DFT results

We ran DFT-HSE06 on the complex formed by a C-on-O substitution and a P-on-Si substitution in alpha-quartz SiO2 (charge 0, spin 1/2, about C1 symmetry, nucleus: O with 1 P at 1.57 Å and 1 Si at 1.64 Å, 2.65 Å from the atom with the most spin) and found that its ¹⁷O A_iso is -27.4 MHz, its anisotropic part b of the ¹⁷O hyperfine interaction (A∥ = a_iso + 2b) is -6.18 MHz, its ¹⁷O nuclear quadrupole coupling e²Qq/h is -7.24 MHz, its quadrupole asymmetry parameter is 0.26, its integrated spin magnetization in the atom's Voronoi volume is 0.037 electrons and its s-orbital spin population in the atom's PAW sphere is 0.003 electrons.

When a Co-on-Hf substitution in baddeleyite-type HfO2 (charge +2, spin 3/2, about C1 symmetry, nucleus: O with 3 Hf at 2.13 to 2.20 Å, 2.9 Å from the atom with the most spin) is calculated with DD-PBE0 on HSE06 geometries (remark: a lower, rearranged state exists; the ground state is unsure), the ¹⁷O A_iso is -15.8 MHz, the anisotropic part b of the ¹⁷O hyperfine interaction (A∥ = a_iso + 2b) is -39.1 MHz, the ¹⁷O nuclear quadrupole coupling e²Qq/h is -12.3 MHz and the integrated spin magnetization in the atom's Voronoi volume is 0.751 electrons.